Simulation summary

formula & symmetry & case & functional & remark & highest optical phonon frequency at Γ [cm-1] \\
\hline
Fe$_2$NiSi (iron nickel silicide) & No. 123 & - & DFT-PBEsol & without LO-TO splitting & 363 \\
Sc$_3$Cu$_2$Cd intermetallic & No. 123 & - & PET-OMAD-S (machine-learned potential) & without LO-TO splitting & 228 \\
Mg$_2$AuAlTe$_4$ (magnesium gold aluminum telluride) & No. 121 & - & vdW-DF-cx & without LO-TO splitting & 307 \\
Ti4NiAg & P4/mmm & - & EAM (force field) & without LO-TO splitting & 281 \\
ZrHf$_2$S (zirconium hafnium sulfide) & No. 63 & - & DFT-PBEsol & without LO-TO splitting & 298 \\
PdCo$_6$Au$_2$In$_3$ intermetallic & No. 156 & - & MACE-MPA-0 (machine-learned potential) & doubtful: it relaxed to a cell whose proportions differ from the given one's by over 8%; without LO-TO splitting & 240 \\
K$_3$AsS$_4$ (potassium thioarsenate) & No. 217 & - & PET-MAD-S 1.6 (machine-learned potential) & without LO-TO splitting & 373 \\
Pb2H3Cl & P-3m1 & - & DFT-PBEsol & without LO-TO splitting & 856 \\
Co$_2$PdAl$_4$ intermetallic & No. 44 & - & DFT-PBEsol & without LO-TO splitting & 401 \\
Sc$_3$PTe$_2$ & No. 15 & - & MACE-MPA-0 (machine-learned potential) & without LO-TO splitting & 297 \\
ZrTi2Pt3Si3 & P3m1 & - & PET-OMat-S+D3(BJ) (machine-learned potential) & without LO-TO splitting & 347 \\
In$_4$BaGeSi$_2$ & No. 123 & - & DFT-PBEsol & without LO-TO splitting & 359 \\
Co$_3$Al$_4$ intermetallic & No. 139 & - & DFT-PBEsol & without LO-TO splitting & 420 \\
YCoIn & C2/m & - & DFT-PBEsol & without LO-TO splitting & 235 \\
AgLuSrSSe$_2$ & No. 63 & - & SevenNet-0 (machine-learned potential) & without LO-TO splitting & 222 \\
rock-salt tantalum carbide & No. 225 & -1.6% biaxial strain in the (001) plane & MACE-MPA-0 (machine-learned potential) & without LO-TO splitting & 510 \\
BaPt$_2$Ge (barium platinum germanide) & No. 194 & - & SevenNet-l3i5 (machine-learned potential) & without LO-TO splitting & 183 \\
Na$_2$HfF$_6$ (sodium hexafluorohafnate) & No. 71 & - & DFT-PBEsol & without LO-TO splitting & 522 \\
KBaSb (potassium barium antimonide) & No. 189 & - & PET-OMat-S (machine-learned potential) & without LO-TO splitting & 147 \\
C8H9NSe & P-1 & at 0.5 GPa & HSE06+D3(BJ) & without LO-TO splitting & 3257 \\
MgPt$_6$Ga intermetallic & No. 123 & - & DFT-HSE06 & without LO-TO splitting & 291 \\
Sb3Te3O & P63/m & - & MACE-MPA-0 (machine-learned potential) & without LO-TO splitting & 334 \\
YInTi$_2$O$_7$ (yttrium indium titanium oxide) & No. 74 & - & DFT-PBEsol & without LO-TO splitting & 789 \\
FeSrSb$_2$O$_6$ & No. 146 & - & MACE-MPA-0 (machine-learned potential) & without LO-TO splitting & 681 \\